Simulation summary

- TiW3 (Immm): r2SCAN meta-GGA electron-phonon coupling constant λ 0.345, electrons' mean free path at 300 K 9.511 nm
- TaTiMo2 (C2/m): r2SCAN meta-GGA electron-phonon coupling constant λ 0.739, electrons' mean free path at 300 K 4.311 nm
- delafossite PdCoO2, +3.6% shear deformation between [11-20] and [1-100]: DFT (PBEsol) electron-phonon coupling constant λ 0.053, electrons' mean free path at 300 K 47.14 nm
- VGe (P213), on the lattice of TaGe: DFT (PBEsol) electron-phonon coupling constant λ 0.432, electrons' mean free path at 300 K 3.174 nm
- LiPdP (F-43m): r2SCAN meta-GGA electron-phonon coupling constant λ 0.730, electrons' mean free path at 300 K 4.779 nm
- IrZn6 (Fm-3m): r2SCAN meta-GGA electron-phonon coupling constant λ 0.634, electrons' mean free path at 300 K 4.860 nm
- Zr2RuSi2 (Immm): r2SCAN meta-GGA electron-phonon coupling constant λ 0.408, electrons' mean free path at 300 K 4.875 nm
- Ta5Sn (Cmmm): r2SCAN meta-GGA electron-phonon coupling constant λ 0.398, electrons' mean free path at 300 K 5.508 nm
- PtPdAl2 (Fm-3m): r2SCAN meta-GGA (remark: doubtful: two programs disagree under PBEsol) electron-phonon coupling constant λ 0.636
- CuPtSb (F-43m): r2SCAN meta-GGA electron-phonon coupling constant λ 1.313, electrons' mean free path at 300 K 3.314 nm
- Si7C (Amm2), biaxially strained by -1% in the (010) plane: DFT (PBEsol) (remark: doubtful) electron-phonon coupling constant λ 0.153, electrons' mean free path at 300 K 14.71 nm
- Cu (copper), +5.4% shear deformation between [001] and [110]: r2SCAN meta-GGA electron-phonon coupling constant λ 0.129, electrons' mean free path at 300 K 39.96 nm; vs expt.: unstrained Cu (Fm-3m): electron–phonon coupling constant 0.13 (tunnelling)
- C54-titanium disilicide, biaxially strained by +1% in the (010) plane: r2SCAN meta-GGA electron-phonon coupling constant λ 0.308, electrons' mean free path at 300 K 11.39 nm
- TiMo2Sn (Ama2): r2SCAN meta-GGA (remark: doubtful) electron-phonon coupling constant λ 0.330, electrons' mean free path at 300 K 4.174 nm
- Mo3Cu (Immm), on the lattice of Mo3Ag: DFT (PBEsol) electron-phonon coupling constant λ 0.804, electrons' mean free path at 300 K 2.907 nm
- SrAlSi (Cmcm): r2SCAN meta-GGA electron-phonon coupling constant λ 0.498, electrons' mean free path at 300 K 5.586 nm
- Ta3Mo (Fm-3m): r2SCAN meta-GGA electron-phonon coupling constant λ 0.686, electrons' mean free path at 300 K 5.132 nm
- CaPtN (P4/mmm): r2SCAN meta-GGA (remark: doubtful) electron-phonon coupling constant λ 0.130
- TaNb6In (Pm-3): r2SCAN meta-GGA electron-phonon coupling constant λ 0.476, electrons' mean free path at 300 K 2.824 nm
- PdAg3 (Pm-3m): DFT (PBEsol) electron-phonon coupling constant λ 0.096, electrons' mean free path at 300 K 51.22 nm
- IrB (iridium monoboride) (Pnma): DFT (PBEsol) electron-phonon coupling constant λ 0.150, electrons' mean free path at 300 K 29.62 nm
- HfTi2NbN4 (Pmm2): r2SCAN meta-GGA electron-phonon coupling constant λ 0.720, electrons' mean free path at 300 K 3.258 nm
- Sr2Al3Ge (R-3m): r2SCAN meta-GGA (remark: doubtful: two programs disagree under PBEsol) electron-phonon coupling constant λ 0.519
- Ti2CuAl3 (Cmmm): r2SCAN meta-GGA electron-phonon coupling constant λ 0.192, electrons' mean free path at 300 K 10.35 nm